the rock-salt yttrium monoantimonide (001) surface [Fm-3m] (slab thickness = 15.3 Å) was studied in PBEsol, where its specific surface energy equals 0.64 J/m².

Within PBEsol, the Ta₂NbGe₆ (001) surface [C222] (slab thickness = 6.8 Å) (remark: doubtful: it includes the strain energy of another functional's geometry) is found to have a specific surface energy of 2.10 J/m².

the ScHf₅ (10-10) surface [P-62m] (slab thickness = 19.1 Å) was studied in PBE (remark: doubtful: it includes the strain energy of another functional's geometry), where its specific surface energy equals 2.11 J/m².

Within SCAN, the GaAlP₂ (11-20) surface [P3m1] (slab thickness = 7.6 Å) (remark: doubtful: it includes the strain energy of another functional's geometry) is found to have a specific surface energy of 0.90 J/m².

The (110) surface of fcc Ir [Fm-3m] (4.1 Å film) was studied in revPBE (remark: doubtful: it includes the strain energy of another functional's geometry), where its specific surface energy equals 2.65 J/m².

Within PBE, the B20 manganese silicide (001) surface [P2₁3] (slab thickness = 9.0 Å) is found to have a specific surface energy of 2.05 J/m².

The (110) surface of HfZrC2 [P4/mmm] (6.9 Å film) was studied in PET-OMAD-S (machine-learned potential), where its specific surface energy equals 1.87 J/m².

the CuAl2-type Zr₂Ni (101) surface (slab thickness = 6.1 Å) was studied in PET-OMAD-S (machine-learned potential), where its specific surface energy equals 1.82 J/m².

Within PET-OMat-S+D3(BJ) (machine-learned potential), the anatase-type zirconium oxide (110) surface (slab thickness = 4.2 Å) is found to have a specific surface energy of 1.93 J/m². As measured, ZrO2 (amorphous) has a mean surface energy of 0.7 J/m² (surface enthalpy, derived from experimental data).

Within revTPSS, the rutile hafnium dioxide (001) surface [P4₂/mnm] (slab thickness = 8.0 Å) (remark: doubtful: it includes the strain energy of another functional's geometry) is found to have a specific surface energy of 2.13 J/m².

Within PET-OMAD-S (machine-learned potential), the Au₂CuSn₃ (11-20) surface [R-3c] (slab thickness = 11.1 Å) is found to have a specific surface energy of 0.72 J/m².

Within PBEsol, the CSi₂N₄ (010) surface [P2₁/m] (slab thickness = 5.5 Å) is found to have a specific surface energy of 1.04 J/m².

Within PET-OMat-S (machine-learned potential), the (100) surface of GaAl3 [P21/m] (13.3 Å film) is found to have a specific surface energy of 0.62 J/m².

Within PET-OMat-S (machine-learned potential), the (010) surface of MnP-type ZrTe [Pnma] (7.6 Å film) is found to have a specific surface energy of 0.85 J/m².

Within PBEsol, the ScNbC₂ (11-20) surface [R-3m] (slab thickness = 9.5 Å) is found to have a specific surface energy of 3.20 J/m².

Within r2SCAN, the (11-20) surface of CdZnSeTe [R3m] (8.6 Å film) is found to have a specific surface energy of 0.33 J/m².

Within optB88-vdW, the FeB-type hafnium monosilicide (100) surface (slab thickness = 10.4 Å) is found to have a specific surface energy of 2.63 J/m².

the K₄ZnP₂ (11-20) surface [R-3m] (slab thickness = 11.2 Å) was studied in PBE (remark: doubtful: it includes the strain energy of another functional's geometry), where its specific surface energy equals 0.38 J/m².

the InGaSb₂ (11-20) surface [P3m1] (slab thickness = 6.7 Å) was studied in MACE-MPA-0 (machine-learned potential), where its specific surface energy equals 0.34 J/m².

the HfRe₂ (10-10) surface [P6₃/mmc] (slab thickness = 13.6 Å) was studied in r2SCAN (remark: doubtful: it includes the strain energy of another functional's geometry), where its specific surface energy equals 3.01 J/m².

The (111) surface of Cs2TiCl6 [Fm-3m] (11.8 Å film) was studied in PET-MAD-S 1.6 (machine-learned potential), where its specific surface energy equals 0.08 J/m².

Within MACE-MPA-0 (machine-learned potential), the (100) surface of CaPd2As2 [I4/mmm] (8.6 Å film) is found to have a specific surface energy of 0.72 J/m².

Within PBE+D3, the Ag₂InGaSe₄ (100) surface [I-4] (slab thickness = 9.0 Å) (remark: doubtful: it includes the strain energy of another functional's geometry) is found to have a specific surface energy of 0.82 J/m².

the SnGe₂SeTe₂ (010) surface [Cm] (slab thickness = 8.3 Å) was studied in PW91 (remark: doubtful: it includes the strain energy of another functional's geometry), where its specific surface energy equals 0.17 J/m².